Simulation summary

crystal  symmetry  theory  remark  result
CaV2Ga4  I4/mmm  PET-OMAD-S (machine-learned potential)  -  c44 65.07 GPa; Hill-averaged Poisson ratio 0.233; aggregate compressional wave velocity V_P 5.591 km s⁻¹; polycrystalline transverse sound velocity 3.299 km s⁻¹; Debye temperature derived from elastic moduli 432.9 K
YGaGe  P3m1  SevenNet-l3i5 (machine-learned potential)  -  c44 33.48 GPa; Hill-averaged Poisson ratio 0.346; aggregate compressional wave velocity V_P 4.200 km s⁻¹; polycrystalline transverse sound velocity 2.036 km s⁻¹; Debye temperature derived from elastic moduli 246.0 K
YRhAl4Ge2  R-3m  PET-OMAD-S (machine-learned potential)  -  c44 55.57 GPa; Hill-averaged Poisson ratio 0.265; aggregate compressional wave velocity V_P 5.618 km s⁻¹; polycrystalline transverse sound velocity 3.177 km s⁻¹; Debye temperature derived from elastic moduli 395.5 K
AgCu2Sn4  R-3m  DFT (PBEsol)  -  c44 31.58 GPa; Hill-averaged Poisson ratio 0.355; aggregate compressional wave velocity V_P 3.740 km s⁻¹; polycrystalline transverse sound velocity 1.772 km s⁻¹; Debye temperature derived from elastic moduli 215.6 K
AgCd2AlTe4  I-42m  PET-MAD-S 1.6+D3(BJ) (machine-learned potential)  -  c44 19.54 GPa; max. Γ phonon freq. (computed cell) 299.3 cm^-1; Hill-averaged Poisson ratio 0.359; aggregate compressional wave velocity V_P 3.331 km s⁻¹; polycrystalline transverse sound velocity 1.560 km s⁻¹; Debye temperature derived from elastic moduli 164.3 K
VPd2Au2  I4/mmm  PET-OMat-S (machine-learned potential)  -  c44 43.91 GPa; Hill-averaged Poisson ratio 0.372; aggregate compressional wave velocity V_P 3.840 km s⁻¹; polycrystalline transverse sound velocity 1.732 km s⁻¹; Debye temperature derived from elastic moduli 231.0 K
Re3CdGe2  P6/mmm  MACE-MPA-0 (machine-learned potential)  -  c44 39.98 GPa; Hill-averaged Poisson ratio 0.336; aggregate compressional wave velocity V_P 4.261 km s⁻¹; polycrystalline transverse sound velocity 2.117 km s⁻¹; Debye temperature derived from elastic moduli 268.9 K
Ni15In4Sn  P4/mmm  DFT (r2SCAN)  doubtful  c44 109.9 GPa; Hill-averaged Poisson ratio 0.307
CoCu3In6  P3m1  MACE-MPA-0 (machine-learned potential)  -  c44 24.40 GPa; Hill-averaged Poisson ratio 0.372; aggregate compressional wave velocity V_P 3.551 km s⁻¹; polycrystalline transverse sound velocity 1.605 km s⁻¹; Debye temperature derived from elastic moduli 200.7 K
chalcopyrite CdSiSb2  -  SevenNet-l3i5 (machine-learned potential)  -  c44 16.38 GPa; max. Γ phonon freq. (computed cell) 297.5 cm^-1; Hill-averaged Poisson ratio 0.359; aggregate compressional wave velocity V_P 3.399 km s⁻¹; polycrystalline transverse sound velocity 1.596 km s⁻¹; Debye temperature derived from elastic moduli 169.5 K
LaRhPdGa2  P4/nmm  PET-OMat-S (machine-learned potential)  -  c44 27.87 GPa; Hill-averaged Poisson ratio 0.378; aggregate compressional wave velocity V_P 4.038 km s⁻¹; polycrystalline transverse sound velocity 1.786 km s⁻¹; Debye temperature derived from elastic moduli 222.6 K
CsLiZrF6  P312  PET-MAD-S 1.6 (machine-learned potential)  -  c44 12.53 GPa; Hill-averaged Poisson ratio 0.320; aggregate compressional wave velocity V_P 3.476 km s⁻¹; polycrystalline transverse sound velocity 1.788 km s⁻¹; Debye temperature derived from elastic moduli 225.4 K
YCu4As2  P4_2/mnm  PET-OMAD-S (machine-learned potential)  -  c44 33.71 GPa; Hill-averaged Poisson ratio 0.330; aggregate compressional wave velocity V_P 4.650 km s⁻¹; polycrystalline transverse sound velocity 2.341 km s⁻¹; Debye temperature derived from elastic moduli 317.2 K
NaBeP  P4/nmm  PET-OMat-S (machine-learned potential)  -  c44 33.38 GPa; Hill-averaged Poisson ratio 0.204; aggregate compressional wave velocity V_P 6.641 km s⁻¹; polycrystalline transverse sound velocity 4.051 km s⁻¹; Debye temperature derived from elastic moduli 529.7 K
Ga4PAs2Sb  I-4  GFN1-xTB (tight binding)  -  c44 37.22 GPa; Hill-averaged Poisson ratio 0.289; Vickers hardness H_V from an empirical formula 4.411 GPa; aggregate compressional wave velocity V_P 4.495 km s⁻¹; polycrystalline transverse sound velocity 2.447 km s⁻¹; Debye temperature derived from elastic moduli 278.9 K
Hf4BiAsP2  P-6m2  MACE-MPA-0 (machine-learned potential)  -  c44 113.6 GPa; Hill-averaged Poisson ratio 0.265; aggregate compressional wave velocity V_P 4.547 km s⁻¹; polycrystalline transverse sound velocity 2.570 km s⁻¹; Debye temperature derived from elastic moduli 313.1 K
Nb2VAu  P4/mmm  MACE-MPA-0 (machine-learned potential)  -  c44 37.19 GPa; Hill-averaged Poisson ratio 0.383
Zr6RuSi2  P-62m  PET-MAD-S 1.6 (machine-learned potential)  -  c44 66.18 GPa; Hill-averaged Poisson ratio 0.328; aggregate compressional wave velocity V_P 5.096 km s⁻¹; polycrystalline transverse sound velocity 2.578 km s⁻¹; Debye temperature derived from elastic moduli 317.7 K
Ta2Nb5  R-3m  MACE-MPA-0 (machine-learned potential)  -  c44 39.15 GPa; Hill-averaged Poisson ratio 0.431; aggregate compressional wave velocity V_P 4.375 km s⁻¹; polycrystalline transverse sound velocity 1.523 km s⁻¹; Debye temperature derived from elastic moduli 195.5 K
Zr2RuGe2  P4/mbm  PET-MAD-S 1.6 (machine-learned potential)  -  c44 85.07 GPa; Hill-averaged Poisson ratio 0.340; aggregate compressional wave velocity V_P 5.265 km s⁻¹; polycrystalline transverse sound velocity 2.590 km s⁻¹; Debye temperature derived from elastic moduli 333.7 K
Zr8Sn  I4/mmm  MACE-MPA-0 (machine-learned potential)  -  c44 54.79 GPa; Hill-averaged Poisson ratio 0.363; aggregate compressional wave velocity V_P 4.387 km s⁻¹; polycrystalline transverse sound velocity 2.036 km s⁻¹; Debye temperature derived from elastic moduli 241.0 K
RbLiRhF6  P312  SevenNet-0+D3(BJ) (machine-learned potential)  -  c44 13.99 GPa; Hill-averaged Poisson ratio 0.332; aggregate compressional wave velocity V_P 3.518 km s⁻¹; polycrystalline transverse sound velocity 1.766 km s⁻¹; Debye temperature derived from elastic moduli 232.8 K
Ti4Mo5  I4/mmm  PET-MAD-S 1.6 (machine-learned potential)  -  c44 32.77 GPa; max. Γ phonon freq. (computed cell) 261.8 cm^-1; Hill-averaged Poisson ratio 0.376; aggregate compressional wave velocity V_P 5.113 km s⁻¹; polycrystalline transverse sound velocity 2.279 km s⁻¹; Debye temperature derived from elastic moduli 303.0 K
Ti5Mo3Al4N4  P3m1  PET-OMat-S (machine-learned potential)  -  c44 116.3 GPa; Hill-averaged Poisson ratio 0.238
Cs2IrCl4Br2  I4/mmm  MACE-MPA-0 (machine-learned potential)  -  c44 4.69 GPa; Hill-averaged Poisson ratio 0.264; aggregate compressional wave velocity V_P 1.914 km s⁻¹; polycrystalline transverse sound velocity 1.084 km s⁻¹; Debye temperature derived from elastic moduli 109.8 K
Sr2CaRuO6  Fm-3m  DFT (r2SCAN)  not the ground state  c44 27.36 GPa; largest atomic spin magnetic moment 1.215 μB; Hill-averaged Poisson ratio 0.341; aggregate compressional wave velocity V_P 6.148 km s⁻¹; polycrystalline transverse sound velocity 3.022 km s⁻¹; Debye temperature derived from elastic moduli 421.6 K
Sc4In4Te7Se  R3m  MACE-MPA-0 (machine-learned potential)  -  c44 16.63 GPa; max. Γ phonon freq. (computed cell) 225.8 cm^-1; E_mix (ref. ScInTe2 and ScInSe2, both R3m) -0.321 meV atom⁻¹; Hill-averaged Poisson ratio 0.240; aggregate compressional wave velocity V_P 3.059 km s⁻¹; polycrystalline transverse sound velocity 1.790 km s⁻¹
ZrNiSi  P4/nmm  PET-OMat-S (machine-learned potential)  -  c44 95.44 GPa; Hill-averaged Poisson ratio 0.269; aggregate compressional wave velocity V_P 6.385 km s⁻¹; polycrystalline transverse sound velocity 3.588 km s⁻¹; Debye temperature derived from elastic moduli 479.2 K
Ag2PbMnCl6  R-3  DFT (PBEsol)  -  c44 9.10 GPa; largest atomic spin magnetic moment 4.417 μB; Hill-averaged Poisson ratio 0.381; aggregate compressional wave velocity V_P 3.097 km s⁻¹; polycrystalline transverse sound velocity 1.360 km s⁻¹; Debye temperature derived from elastic moduli 156.3 K
Ag5Cu3  I4mm  EAM (force field)  -  c44 57.21 GPa; Hill-averaged Poisson ratio 0.357; aggregate compressional wave velocity V_P 4.274 km s⁻¹; polycrystalline transverse sound velocity 2.014 km s⁻¹; Debye temperature derived from elastic moduli 272.9 K
Zr5Fe4Co  P4/mmm  EAM (force field)  -  c44 86.04 GPa; Hill-averaged Poisson ratio 0.333; aggregate compressional wave velocity V_P 5.200 km s⁻¹; polycrystalline transverse sound velocity 2.602 km s⁻¹; Debye temperature derived from elastic moduli 346.8 K
Zr3NbC2N2  R-3m  MACE-MPA-0 (machine-learned potential)  -  c44 182.2 GPa; Hill-averaged Poisson ratio 0.259; aggregate compressional wave velocity V_P 8.223 km s⁻¹; polycrystalline transverse sound velocity 4.688 km s⁻¹; Debye temperature derived from elastic moduli 674.4 K